Computed values

Q: What does r2SCAN meta-GGA give for InRh2CoB (space group P4/mmm)?
A: The volume is 13.3 Å³ per atom.

Q: What does r2SCAN meta-GGA give for Tl2BaNp3O12 (space group R-3m)?
A: The volume is 17.8 Å³ per atom.

Q: What does r2SCAN meta-GGA give for NiZrHfSi2 (space group C2/m)?
A: The volume is 15.7 Å³ per atom.

Task: estimate the r2SCAN meta-GGA result for AgRb2CsF6 (space group P21/c).
Answer: volume 20.8 Å³ per atom

Task: estimate the r²SCAN+rVV10 result for PtVTe2 (space group P21/c).
Answer: volume 23.7 Å³ per atom

Q: What does r2SCAN meta-GGA give for Ag6OsF12 (space group R-3)?
A: The volume is 15.6 Å³ per atom.

Q: What does r2SCAN meta-GGA give for Zn2Cu10Y (space group Fmmm)?
A: The volume is 13.2 Å³ per atom.

Task: estimate the r²SCAN+rVV10 result for BiAu2BaSb (space group P21/m).
Answer: volume 27.4 Å³ per atom

Q: What does r2SCAN meta-GGA give for KLi3Pa2S6 (space group C2/m)?
A: The volume is 24.4 Å³ per atom.

Task: estimate the r2SCAN meta-GGA result for BiSr2BaO6 (space group P21/c).
Answer: volume 17.1 Å³ per atom

Task: estimate the r²SCAN+rVV10 result for Sn2Ti2ZnO7 (space group C2/c).
Answer: volume 15.7 Å³ per atom

Task: estimate the r2SCAN meta-GGA result for MgGeB2O6 (space group C2/c).
Answer: volume 8.7 Å³ per atom

Task: estimate the r2SCAN meta-GGA result for Sn3In2Ba3 (space group Cmcm).
Answer: volume 35.1 Å³ per atom

Task: estimate the r2SCAN meta-GGA result for Ni20Mn3P6 (space group Fm-3m).
Answer: volume 11.3 Å³ per atom

Task: estimate the r2SCAN meta-GGA result for RuZnLa2O6 (space group P21/m).
Answer: volume 12.6 Å³ per atom

Q: What does r2SCAN meta-GGA give for Ru3Nb2Y (space group P4/mmm)?
A: The volume is 17.3 Å³ per atom.

Task: estimate the r2SCAN meta-GGA result for Pd2Ni2Ti2ZrAs4 (space group Pm).
Answer: volume 16.0 Å³ per atom

Q: What does r2SCAN meta-GGA give for PdBiAgF6 (space group P42nm)?
A: The volume is 16.5 Å³ per atom.

Task: estimate the r²SCAN+rVV10 result for Cs3OsCl7 (space group P4/mbm).
Answer: volume 31.5 Å³ per atom

Q: What does r2SCAN meta-GGA give for AlTa3C (space group Cmcm)?
A: The volume is 14.8 Å³ per atom.

Task: estimate the r2SCAN meta-GGA result for CaGd2S2F4 (space group I4/mmm).
Answer: volume 15.7 Å³ per atom

Task: estimate the r2SCAN meta-GGA result for TiLa2Na3S6 (space group C2/m).
Answer: volume 23.4 Å³ per atom

Task: estimate the r²SCAN+U result for IrFe2Ba3O9 (space group P-3m1).
Answer: volume 13.2 Å³ per atom

Q: What does r2SCAN meta-GGA give for Co4LaBaAs4 (space group P4/mmm)?
A: The volume is 18.6 Å³ per atom.